Computed values

clean Ru(0001) surface, reaction MoO2Cl2 → MoOCl2* + O* at a full inhibitor layer of bis(dimethylamino)dimethylsilane (bound by SiMe2(NMe2)2 → SiC6H17N2* + ½ H2; 1.9 per nm²), 1.57 nm² cell by rev-vdW-DF2//r²SCAN+rVV10 (remark: not checked against measurements; the inhibitors move aside, over an unknown barrier) → E(adsorbed products) − E(separated reactants) -1.84 eV
reaction Mo(N(CH3)2)2* → Mo(CH3NCH2)(N(CH3)2)* + H* on Mo(321) by optB88-vdW//rev-vdW-DF2 (remark: this method puts whole depositions too far uphill) → ΔEr (each adsorbed species calculated separately) -0.87 eV
α-cristobalite SiO2(101) with 4.9 single silanols per nm², reaction O-Hf(NEtMe)3* + H → O-Hf(NEtMe)2* + HNEtMe (ligand's removal by a hydrogen atom; following O-H* + Hf(NEtMe)4 → O-Hf(NEtMe)3* + HNEtMe; the grafted Hf is bonded to one O and one OH of the surface), 1.63 nm² cell by RPBE//r²SCAN+rVV10 (remark: not checked against measurements) → reaction energy ΔE, separated reactants → separated products -0.86 eV
bond-breaking step CH₃OH* → CH₂OH* + hydrogen adatom on rhodium (111) with a preadsorbed CO density of 6.0 nm⁻², 1.01 nm² cell by rev-vdW-DF2 (remark: not checked against measurements) → ΔEr (each adsorbed species calculated separately) 0.04 eV